Calculated properties

Mg₃Ag₄Al₄ [Immm] / r²SCAN (remark: metallic, and in good metals electrons carry most of the heat) / K/G: 3.10 / longitudinal wave speed cL: 4.69 km s⁻¹ / speed of sound (transverse waves): 2.22 km s⁻¹ / mean acoustic wave velocity: 2.50 km s⁻¹ / TD: 280 K / minimum lattice thermal conductivity: 0.72 W/m-K
Hf₂NiAs₂ [P6₃/mmc] / r²SCAN / density of states at the Fermi energy including spin-orbit interaction: 0.11 per eV per atom
Sr3La2YTe6 [C2/m] / r²SCAN+rVV10 / distance between the nearest yttrium and tellurium atoms: 3.12 Å / distance between the nearest lanthanum and tellurium atoms: 3.23 Å / distance between the nearest strontium and tellurium atoms: 3.24 Å
BaYAuSe₃ [P2₁/m] / r²SCAN+rVV10 / Bader volume averaged over Ba sites: 26.7 Å3 / Bader volume averaged over Y sites: 14.9 Å3 / Bader volume averaged over Au sites: 22.6 Å3 / Bader volume averaged over Se sites: 33.1 Å3